Computed values

Q: What does PBEsol on HSE06 geometries give for Y_Hf-Sc_Hf in monoclinic HfO2 (P2_1/c, monoclinic) (charge -1, spin 1/2, about C1 symmetry, nucleus: Hf with 7 O at 2.02 to 2.21 Å, 2.17 Å from the atom with the most spin) (remark: this charge is never the stable one; the isotropic part lacks core polarization)?
A: The Hf-177 isotropic HFCC is -13.2 MHz and the ¹⁷⁷Hf anisotropic hyperfine parameter b (A∥ = a + 2b) is -0.34 MHz.